{"compound": "Hf4Ru3Ir", "space_group": "I4/mmm", "method": "r2SCAN", "reflectance dip wavelength [nm]": 450, "dip reflectance [%]": 44}
{"compound": "BaMg", "space_group": "Imma", "method": "r2SCAN", "reflectance dip wavelength [nm]": 520, "dip reflectance [%]": 49}
{"compound": "Ba2Ca6Rh", "space_group": "Fm-3m", "method": "r2SCAN", "reflectance dip wavelength [nm]": 660, "dip reflectance [%]": 50}
{"compound": "Y8As3PS4", "space_group": "R-3m", "method": "r2SCAN", "reflectance dip wavelength [nm]": 660, "dip reflectance [%]": 3}
{"compound": "TiNbMoZn", "space_group": "P4mm", "method": "r2SCAN", "reflectance dip wavelength [nm]": 530, "dip reflectance [%]": 53}
{"compound": "La4AsS3", "space_group": "Pm-3m", "method": "r²SCAN+rVV10", "reflectance dip wavelength [nm]": 610, "dip reflectance [%]": 11}
{"compound": "Ba2Ag4Zn3In", "space_group": "P-4m2", "method": "r2SCAN", "reflectance dip wavelength [nm]": 650, "dip reflectance [%]": 69}
{"compound": "V3W", "space_group": "Immm", "method": "r2SCAN", "reflectance dip wavelength [nm]": 420, "dip reflectance [%]": 52}
{"compound": "Sr6PtAu5", "space_group": "Cmmm", "method": "r2SCAN", "reflectance dip wavelength [nm]": 620, "dip reflectance [%]": 29}
{"compound": "Ba2Au6GaGe", "space_group": "Immm", "method": "r2SCAN", "reflectance dip wavelength [nm]": 440, "dip reflectance [%]": 40}
{"compound": "MgV2Ru3", "space_group": "P4/mmm", "method": "r2SCAN", "reflectance dip wavelength [nm]": 390, "dip reflectance [%]": 62}
{"compound": "Ti5Ni2Ge", "space_group": "I4/mcm", "method": "r2SCAN", "reflectance dip wavelength [nm]": 520, "dip reflectance [%]": 49}
{"compound": "HfPt4Zn2In", "space_group": "P4/mmm", "method": "r2SCAN", "reflectance dip wavelength [nm]": 630, "dip reflectance [%]": 48}
{"compound": "C16 Zr2Ni", "space_group": "I4/mcm", "method": "r2SCAN", "reflectance dip wavelength [nm]": 440, "dip reflectance [%]": 52}
{"compound": "Ti5Zn4Ga", "space_group": "P4/mmm", "method": "r2SCAN", "reflectance dip wavelength [nm]": 470, "dip reflectance [%]": 48}
{"compound": "TaNi3Pd2", "space_group": "Cmmm", "method": "r2SCAN", "reflectance dip wavelength [nm]": 580, "dip reflectance [%]": 59}
{"compound": "Zr2PdPtCu2Al2", "space_group": "P-4m2", "method": "r2SCAN", "reflectance dip wavelength [nm]": 420, "dip reflectance [%]": 37}
{"compound": "Sc2TeSe", "space_group": "R-3m", "method": "r2SCAN", "reflectance dip wavelength [nm]": 480, "dip reflectance [%]": 20}
{"compound": "VMnIr6", "space_group": "P4/mmm", "method": "r2SCAN", "reflectance dip wavelength [nm]": 720, "dip reflectance [%]": 67}
{"compound": "Zn3Al12Ge", "space_group": "P4/mmm", "method": "r2SCAN", "reflectance dip wavelength [nm]": 730, "dip reflectance [%]": 81}
{"compound": "Ir2NbGa", "space_group": "I4/mmm", "method": "r2SCAN", "reflectance dip wavelength [nm]": 580, "dip reflectance [%]": 51}
{"compound": "TiRhIrCu", "space_group": "F-43m", "method": "r2SCAN", "reflectance dip wavelength [nm]": 540, "dip reflectance [%]": 50}
{"compound": "CaLa3Y2Se6", "space_group": "C2/m", "method": "r²SCAN+rVV10", "reflectance dip wavelength [nm]": 420, "dip reflectance [%]": 7}
{"compound": "MnNi3Al4", "space_group": "P4/mmm", "method": "r2SCAN", "reflectance dip wavelength [nm]": 510, "dip reflectance [%]": 41}